Simulation summary

When SrYO (C2/m) is calculated with DFT-PBEsol, the formation energy per atom is -1.9 eV atom⁻¹. We ran DFT-HSE06 on a neutral P-on-In antisite defect (PIn) in InGa3P3As (Pm) (periodic cell with 32 atoms) (remark: doubtful) and found that its computed largest gap near EF is 0.855 eV. We ran DFT-HSE06 on MnP-type PdGe (remark: doubtful: it includes the strain energy of another functional's geometry) and found that its formation energy per atom is -0.6 eV atom⁻¹. We ran DFT (LDA) on a (001)-oriented film of ZrTiSn (~8 Å thick, indexed on the ordered crystal's axes, outermost Sn replaced by Ga) and found that its net spin moment is 0.0 μB/atom. When a (110)-oriented Ta4NbW surface (P4/mmm) (d_slab = 6.9 Å) is calculated with DFT-r2SCAN, the DOS within ~0.2 eV of EF is 1.034 states/eV per atom. When the (110) surface of NaAlSe2 (I-42d) (7.0 Å film) is calculated with PBEsol+D3, the computed direct gap Eg,dir is 2.752 eV. We ran HSE06+D3(BJ) on P substituting for O (3-fold site) in LiH3O2 (C2/m) (1 in 16) and found that its computed largest gap near EF is 2.538 eV, its computed HOMO-LUMO gap is 2.000 eV, its net spin magnetization integrated over the cell is 1 μ_B and its max. atomic spin moment ms is 0.114 μ_B. We ran DFT-r2SCAN on a (100)-oriented Au2Zn3 surface (Fdd2) (d_slab = 9.2 Å) and found that its ⟨dNN⟩ is 2.614 Å, its distance between the top and bottom atomic planes of the slab is 7.325 Å and its minimum interatomic distance is 2.566 Å.